DFT results

Calculations on polar orthorhombic (Pca2_1) ZrO$_{2}$, La on 3.12% of cation sites, Ga on 3.12% of cation sites, compensating O vacancies on 1.56% of O sites (stress-free, one quasi-random Zr30LaGaO63 cell) with hybrid DFT (HSE06) (remark: not checked against measurements) yield a direction-averaged optical permittivity of 4.65. With DFT (r2SCAN), we obtain for La-doped, O-deficient tetragonal Hf$_{0.5}$Zr$_{0.5}$O$_{2}$ (P42/nmc) with La on 12.5% of cation sites and compensating vacancies on 3.12% of O sites (clamped to the polar phase's (001) plane at -2% biaxial strain, in its own lowest orientation, one quasi-random Hf14Zr14La4O62 cell) (remark: not checked against measurements; the tetragonal cell is distorted, and is tetragonal only on average) a direction-averaged optical permittivity of 4.82.